A C atom (in C7H11HfN; bonded to 3 H and N; one of 2 alike) of the adsorbed product of the step O-H* + O-Hf(C5H5)(NMe2)2* → (O)2Hf(C5H5)(NMe2)* + HNMe2 (earlier: HfCp(NMe2)3 binds at O-H and loses NMe2 as HNMe2) on hydroxylated monoclinic ZrO2(-111) surface (4.5 bridging OH/nm²) (coverage 0.75 × 10¹⁴ cm⁻²) was studied in PBEsol ΔSCF on r2SCAN+rVV10 geometries (remark: its lab check passed, but had no case like this; the product may have lower forms), where its C 1s core-level binding energy (CLBE, from the surface's pre-adsorption vacuum level, aligned to one measured peak) equals 290.18 eV.
Within r²SCAN, substitutional carbon on the oxygen site in tungsten(VI) oxide (space group P21/c) (4e site, 2-fold W coordination, ⟨d⟩ = 1.97 Å) (remark: a lower state may be missing) is found to have an unpaired electron count at charge +6 of 0.0, an unpaired electron count at charge +5 of 1 and a local magnetic moment on the C atom in charge state +5, within its PAW sphere of 0.00 μB.
A Ga atom (bonded to 4 O at 1.78 to 1.93 Å) in amorphous In-Ga-Zn oxide (In:Ga:Zn = 1:1:2) (defect-free, quenched sample 5) was studied in r2SCAN with semicore states (remark: such values missed their lab check; a learned potential made the glass), where its nuclear quadrupole coupling constant C_Q of ⁷¹Ga equals -26.1 MHz.
Within CCSD(T)//ωB97X-D3(BJ), the gas-phase dissociative ionization e⁻ + iPrCp → C8H10 (SMILES CC(C)C1=CC=C[C]1) + H⁺ + 2 e⁻ (parent molecule: isopropylcyclopentadienyl radical) (remark: not checked against measurements) is found to have a thermodynamic threshold (T = 0 K) of 18.44 eV.
A surface O atom (bonded to H and 2 Hf; 0.3 Å below the adsorbate-free surface's top heavy atom) beside intact adsorbed O3 on hydroxylated monoclinic HfO2(-111), with 2.3 terminal OH and 2.3 bridging OH per nm² (coverage 0.76 per nm²) was studied in PBEsol ΔSCF on r2SCAN+rVV10 geometries (remark: its lab check passed, but had no case like this), where its O 1s core-level binding energy (CLBE, from the surface's pre-adsorption vacuum level, aligned to one measured peak) equals 536.33 eV and its EB(O 1s) − EB(substrate O 1s) equals 0.98 eV.
the gas-phase reaction Ti(NHtBu)(OMe)3 → Ti(OMe)3 + NHtBu was studied in PBE0-D3(BJ), where its reactant Ti-N distance to the leaving group equals 1.889 Å, its sum of Wiberg-Mayer bond orders to the leaving ligand equals 1.02, its relaxed bond force constant k_relaxed for the bond that dissociates equals 319 N/m, its Σq_Bader over the atoms of the leaving ligand, reactant state equals -0.50 e and its unrelaxed electronic dissociation energy equals 374 kJ/mol.
Within ωB97M-V//ωB97X-D3(BJ), gaseous Si(OtBu)3 (name: tris(tert-butoxo)silicon) (remark: not checked against measurements) is found to have a vertical ionisation energy (VIE) of 6.78 eV, an adiabatic ionization energy (AIE) of 5.23 eV, an EA_v of 0.29 eV, an adiabatic electron affinity Eea of 1.42 eV and a vertical detachment energy (VDE) of the anion of 2.21 eV.
Within B2GP-PLYP-D3(BJ)//ωB97X-D3(BJ), the gas-phase dissociation CH2FCF2 → CH2=CF2 + F (parent molecule: 1,1,2-trifluoroethyl radical) (remark: not checked against measurements) is found to have a bond strength (BDE, 0 K) of 1.95 eV.
Within B2GP-PLYP-D3(BJ)//ωB97X-D3(BJ), the gas-phase dissociative electron attachment e⁻ + MoO2HCl → Mo(O)HCl + O⁻ (remark: not checked against measurements) is found to have a thermodynamic threshold (T = 0 K) of 5.22 eV.
Substitutional cobalt on the carbon site in AlTa2C (space group P63/mmc) was studied in r²SCAN, where its magnetic moment on the Co atom equals 0.0 μB, its relaxation volume ΔV_rel equals 13.3 Å^3 and its nearest Co–Ta separation equals 2.28 Å.
Within B2GP-PLYP-D3(BJ)//ωB97X-D3(BJ), the electron-induced heterolytic cleavage InH3(C2H4) → InH2(C2H4)⁺ + H⁻ in the gas phase (remark: not checked against measurements) is found to have a thermodynamic threshold (T = 0 K) of 8.47 eV.
Within r²SCAN, an O vacancy in amorphous In-Ga-Zn oxide (In:Ga:Zn = 1:2:1) (171-atom sample no. 7) (remark: a learned potential made the glass; not checked against measurements) is found to have an Em (long-range, from the deepest site), q = +2 of 1.80 eV.
H3O⁺-mediated Si–N hydrolysis in the SiN_x cluster model Si(NHSiH3)(OH)2-NHSiH3 in aqueous acid (1 M etchant, 3 more waters treated explicitly, associative channel) was studied in ωB97M-V/C-PCM//B3LYP-D4 (remark: this method missed its lab check; the change with temperature is unreliable; ωB97M-V's Si-N barriers are far below those from measured etch rates), where its per-bond log10 TST rate (rate in s⁻¹) for 1 M etchant at T = 80 °C equals 3.8 and its per-bond log10 TST rate (rate in s⁻¹) for 1 M etchant at T = 160 °C equals 3.3.
Within PBE0-D3(BJ), the gas-phase reaction SnCl(OiPr)3 → SnCl(OiPr)2 + OiPr (remark: not checked against measurements) is found to have a bond dissociation energy at 298 K (as an enthalpy) of 298.4 kJ/mol and a ΔS_rxn at 298 K and 1 bar of 212 J/(mol K).
the gas-phase reaction AuMe(CNMe) → AuMe + CNMe (CNMe: methyl isocyanide) was studied in ωB97M-V//PBE0-D3(BJ) (remark: this method missed its lab check), where its bond dissociation energy at 298 K (as an enthalpy) equals 167.3 kJ/mol, its ΔG (298 K, 1 bar) equals 125 kJ/mol, its ΔG (500 K, 1 bar) equals 95 kJ/mol and its ΔG (700 K, 1 bar) equals 65 kJ/mol.
substitutional Nb–Te vacancy complex, with Nb at the Mo site, in freestanding monolayer 2H-MoTe2 was studied in HSE (remark: such values missed their lab check), where its ε(0/-) − Ev equals 0.54 eV, its Ec − ε(0/-) equals 1.03 eV and its CTL (0/-1) w.r.t. vacuum equals -4.67 eV.
the gas-phase dissociation EtPO3H2 → CH3CHP(O)(OH)2 + H (parent molecule: ethylphosphonic acid) was studied in ωB97M-V//ωB97X-D3(BJ) (remark: not checked against measurements), where its bond strength (BDE, 0 K) equals 4.20 eV.
The reaction OH* + benzotriazole → C6H4N3* + H2O on OH-terminated amorphous SiO2 (4.1 OH nm⁻²) (1.45 nm² surface unit cell) was studied in r2SCAN+rVV10 (remark: not checked against measurements; one patch of a glass that a learned potential made; the slab has a lower form), where its reaction energy to the adsorbed products, relative to the separated reactants equals -0.40 eV, its net reaction energy with reactants and products at infinite separation equals 0.19 eV and its energy required to desorb the gaseous product equals 0.60 eV.
Within r²SCAN, a free-standing [10-10] nanowire (d = 0.73 nm) of tantalum mononitride (space group P-6m2) (modeled as a periodic Ta10N10 cell of 20 atoms) is found to have a fractional coordination loss 1 − ⟨Z⟩/Z_bulk of the ideal cut (neighbors within 2.67 Å) of 32 % and a fraction of atoms with CN < CN_bulk in the ideal bulk-truncated structure of 80 %.
An O atom (of a hydroxyl; neighbours In at 2.18 Å (which has 6 O), In at 2.30 Å (6 O), In at 2.42 Å (5 O); H at 0.972 Å; 0.97 Å from the defect) at interstitial H (charge -1; as a hydroxyl; nearest metals In at 2.7 Å, In at 2.8 Å, In at 2.9 Å, In at 3.0 Å and Zn at 3.1 Å) in In-Ga-Zn oxide (amorphous, 3:1:1 metal atomic ratio) was studied in HSE06 ΔSCF on r2SCAN geometries (remark: a learned potential made the glass; metals trap two of the electrons, and in HSE06 such forms are almost never as stable as charge +1; includes a lasting rearrangement of the glass; without the cell's charged background, about 0.2 eV higher per unit of positive charge), where its O 1s XPS binding energy shift vs. the mean over O atoms in the defect-free film equals 0.84 eV.
Within B3LYP-D4/C-PCM, aqueous silicon–silicon bond oxidation in the SiH2(OH)–Si(OH)3 cluster model of Si with peracetic acid as the oxidizer (with 3 extra water molecules treated explicitly, 1 mol L⁻¹ etchant, oxidation via a multistep mechanism) (remark: this method missed its lab check) is found to have an increase in Gibbs energy at 25 °C across the pair of points setting the barrier in ωB97M-V of 64.6 kJ/mol.
An O atom (bonded to 2 In, 1 Ga and 1 Zn; 3.26 Å from the defect) at interstitial H (charge +1; as a hydroxyl; nearest metals In at 2.7 Å, Ga at 2.7 Å, In at 2.7 Å, In at 2.8 Å and In at 2.9 Å) in In-Ga-Zn oxide (amorphous, 4:1:1 metal atomic ratio) was studied in LAK on r2SCAN geometries (remark: such values missed their lab check; a learned potential made the glass), where its ¹⁷O QCC (C_Q) equals 1.71 MHz.
A Ga atom (neighbours O at 1.81, 1.81, 1.84 and 1.92 Å; nearest metal Zn at 2.90 Å; 3.27 Å from the defect) at an O vacancy (charge +1; the missing O was bonded to 1 Ga and 2 Zn; nearest metals Ga at 1.6 Å, Zn at 1.6 Å, Zn at 2.5 Å, Ga at 3.3 Å and Ga at 3.3 Å) in a-GaZnO (Ga:Zn = 1:1) was studied in HSE06 on r2SCAN geometries (remark: not checked against measurements; a learned potential made the glass; this method's Ga and In couplings were 30 to 70% too small in two measured radicals; the isotropic part lacks core polarization; this form is never the stable one in HSE06), where its isotropic hyperfine coupling a_iso of gallium-69 equals 29.1 MHz, its smallest-magnitude ⁶⁹Ga A-tensor principal value equals 26.2 MHz, its intermediate-magnitude principal value of the ⁶⁹Ga hyperfine tensor equals 26.9 MHz and its ⁶⁹Ga hyperfine principal value (largest in magnitude) equals 34.3 MHz.
Within ωB97M-V/SMD//B3LYP-D4 with no outer waters, the aqueous species Ce(C2H4O2)(OH)(H2O)7³⁺ (capped square antiprismatic, singlet, ligand bound by 1 carboxyl O, protonated at carboxyl O; ligand, in any protonation state: acetate) is found to have a Ce-O(carboxyl) bond order (Wiberg) of 0.42, a Ce-OH bond order (Wiberg) of 1.38, a lowest Ce–H2O bond order (Wiberg) of 0.32 and a largest Wiberg index between cerium and any aqua ligand of 0.39.